Calculated properties

LAK run on orthorhombic Y3Ge5, r2SCAN structure, axes a < c < b finished: ballistic conductance per unit area across the (001) plane = 0.151 ×10¹⁵ S/m², ballistic conductance per unit area across the (100) plane = 0.220 ×10¹⁵ S/m², ballistic conductance per unit area across the (010) plane = 0.324 ×10¹⁵ S/m², ballistic conductance per unit area across the (110) plane = 0.237 ×10¹⁵ S/m², ballistic conductance per unit area across the (101) plane = 0.221 ×10¹⁵ S/m², ballistic conductance per unit area across the (011) plane = 0.248 ×10¹⁵ S/m²
PBEsol run on CaZn2Ge2 (I4/mmm), r2SCAN structure finished: ballistic conductance per unit area across the (001) plane = 0.354 ×10¹⁵ S/m², ballistic conductance per unit area across the (100) plane = 0.390 ×10¹⁵ S/m², ballistic conductance per unit area across the (110) plane = 0.394 ×10¹⁵ S/m², ballistic conductance per unit area across the (101) plane = 0.389 ×10¹⁵ S/m², ballistic conductance per unit area across the (111) plane = 0.393 ×10¹⁵ S/m²
r²SCAN run on Ag3Sb (Pmmn), r2SCAN structure, axes a < c < b finished: ballistic conductance per unit area across the (001) plane = 0.211 ×10¹⁵ S/m², ballistic conductance per unit area across the (100) plane = 0.282 ×10¹⁵ S/m², ballistic conductance per unit area across the (010) plane = 0.239 ×10¹⁵ S/m², ballistic conductance per unit area across the (110) plane = 0.272 ×10¹⁵ S/m², ballistic conductance per unit area across the (101) plane = 0.263 ×10¹⁵ S/m², ballistic conductance per unit area across the (011) plane = 0.232 ×10¹⁵ S/m²
RPBE run on A15 Mo3Al (remark: not checked against measurements) finished: ballistic conductance per unit area across the (001) plane = 0.555 ×10¹⁵ S/m², ballistic conductance per unit area across the (110) plane = 0.488 ×10¹⁵ S/m², ballistic conductance per unit area across the (111) plane = 0.497 ×10¹⁵ S/m², orientation-averaged ballistic conductance per unit area = 0.514 ×10¹⁵ S/m²
r²SCAN+SOC run on Hf3Ni4Ge4 (Immm), r2SCAN structure, axes a < b < c finished: ballistic conductance per unit area across the (001) plane = 0.134 ×10¹⁵ S/m², ballistic conductance per unit area across the (100) plane = 0.235 ×10¹⁵ S/m², ballistic conductance per unit area across the (010) plane = 0.184 ×10¹⁵ S/m², ballistic conductance per unit area across the (110) plane = 0.226 ×10¹⁵ S/m², ballistic conductance per unit area across the (101) plane = 0.233 ×10¹⁵ S/m², ballistic conductance per unit area across the (011) plane = 0.186 ×10¹⁵ S/m²
r²SCAN+SOC run on SrPdIn2 (Cmcm), r2SCAN structure, axes a < c < b finished: ballistic conductance per unit area across the (001) plane = 0.454 ×10¹⁵ S/m², ballistic conductance per unit area across the (100) plane = 0.386 ×10¹⁵ S/m², ballistic conductance per unit area across the (010) plane = 0.333 ×10¹⁵ S/m², ballistic conductance per unit area across the (110) plane = 0.381 ×10¹⁵ S/m², ballistic conductance per unit area across the (101) plane = 0.405 ×10¹⁵ S/m², ballistic conductance per unit area across the (011) plane = 0.432 ×10¹⁵ S/m²
PBEsol run on Nb3Au2 (I4/mmm), r2SCAN structure finished: ballistic conductance per unit area across the (001) plane = 0.485 ×10¹⁵ S/m², ballistic conductance per unit area across the (100) plane = 0.685 ×10¹⁵ S/m², ballistic conductance per unit area across the (110) plane = 0.670 ×10¹⁵ S/m², ballistic conductance per unit area across the (101) plane = 0.678 ×10¹⁵ S/m², ballistic conductance per unit area across the (111) plane = 0.668 ×10¹⁵ S/m²
PBEsol run on BaPd2P2 (P4/mmm), r2SCAN structure finished: ballistic conductance per unit area across the (001) plane = 0.258 ×10¹⁵ S/m², ballistic conductance per unit area across the (100) plane = 0.335 ×10¹⁵ S/m², ballistic conductance per unit area across the (110) plane = 0.404 ×10¹⁵ S/m², ballistic conductance per unit area across the (101) plane = 0.339 ×10¹⁵ S/m², ballistic conductance per unit area across the (111) plane = 0.381 ×10¹⁵ S/m²